Simulation summary

4H-carborundum (P6$_3$mc), fluorine–vacancy complex (F$_{\mathrm{i}}$–V$_{\mathrm{Si}}$), 4H polytype, charge -2, spin 1/2, on the quasi-cubic site of Si, about Cs symmetry, nucleus: C with 4 Si at 1.87 to 1.90 Å, 2.94 Å from the atom with the most spin, mean of 2 alike
functional: hybrid DFT (HSE06)
isotropic ¹³C hyperfine coupling a: 5.79 MHz
axial ¹³C hyperfine coupling b (A∥ = a + 2b): 1.52 MHz
net spin on the atom (in its Voronoi cell): 0.010 electrons
net s spin on the atom (in its PAW sphere): 0.001 electrons
net p spin on the atom (in its PAW sphere): 0.006 electrons

first transition state in the aqueous cleavage of the Ge-O bond of Ge(GeH3)3-OH (a cluster model of germanium) by H2O2 (keeping its O-O bond), 3 further explicit waters, etchant at 1 mol/L, associative path; at this point: Ge-O forms and 2 H transfers
functional: B3LYP-D4/C-PCM
Ge-O distance (bond to the leaving group): 2.018 Å
magnitude of the imaginary frequency: 148 cm-1
Ge-O distance (forming bond): 2.173 Å
angle between the forming bond and the bond to the leaving group: 170 degrees

NH$_2$/NH-terminated β-Si$_3$N$_4$(0001) (6.0 NH$_2$ nm⁻², 6.0 NH nm⁻²), band of the N-H stretch of hydrogen-bonded NH2 bonded to two Si (the lower in wavenumber of 2 such; one mode per cell) at the reacting site before the step N-MoF5* + NH3 → N-MoF4(NH2)* + HF (earlier: MoF6 binds at N-H and loses F as HF; one surface proton had also moved), lateral cell size 1.5 nm²
functional: rev-vdW-DF2
remark: such values missed their lab check in r2SCAN+rVV10
harmonic wavenumber: 2792 cm-1

zincite (zinc monoxide), vanadium incorporated on the zinc sublattice, charge +3, atom: O with 1 V at 1.74 Å and 3 Zn at 2.19 Å, 1.7 Å from the defect
functional: DFT (r2SCAN)
Bader charge of O (ground state): -1.11 e
change in the Bader charge of O (from the perfect crystal): 0.16 e